{"compound": "Nb2CoAl3 intermetallic", "space_group": "P6_3/mmc", "system": "(10-10) face, 13.3 Å thick layer", "method": "r2SCAN-L", "DOS within ~0.2 eV of EF [states/eV per atom]": 0.639}
{"compound": "Am2AsP", "space_group": "P4/mmm", "method": "HSE06", "DOS within ~0.4 eV of EF [states/eV per atom]": 0.565, "spin polarization ratio near the Fermi energy [%]": 91.61, "highest spin moment of any atom [μ_B]": 6.014}
{"compound": "magnesium cadmium zinc telluride Mg2CdZnTe4", "space_group": "I-42m", "system": "neutral zinc-site vacancy, 32-atom simulation cell", "method": "PBEsol", "calculated highest occupied to lowest unoccupied eigenvalue gap [eV]": 0.000}
{"compound": "SnGeS2Se2", "space_group": "P21/m", "method": "rVV10", "min. optical phonon freq. at Γ (imag. as negative) [cm^-1]": 26.82}
{"compound": "TaWS2Te2", "space_group": "P-6m2", "system": "substitutional antimony on the tellurium site, 1 of 8 replaced", "method": "r2SCAN+D3(BJ)", "unit-cell parameter a [Å]": 3.395, "cell parameter along the c axis [Å]": 13.21, "average bond length at the dopant site (3 nearest neighbors) [Å]": 2.780, "relative change in volume per atom [%]": -0.674}
{"compound": "Cs2IrOCl5(001)", "space_group": "Cmcm", "system": "4.3 Å thick layer", "method": "r²SCAN", "EA [eV]": 5.06}
{"compound": "HfP2S6", "space_group": "Fdd2", "system": "Sn substituting for P, 1 in 8", "method": "PBEsol", "energy of substitution [eV]": 1.60}
{"compound": "Fe2CoNi3 intermetallic", "space_group": "P-3m1", "system": "(11-20) face, 3.7 Å thick layer", "method": "PBEsol+SOC", "calculated electronic band gap [eV]": 0.00}